DFT results

orthorhombic ScCuGeSe₃ in Cmcm by r²SCAN shifted to the HSE06 gap -> static refractive index n(0) 3.44, ε_inf 11.9, refractive index at 589 nm 4.27, optical birefringence (λ → ∞) 0.486, birefringence at 589 nm 1.299, direct absorption edge (α = 1 μm⁻¹) 1.45 eV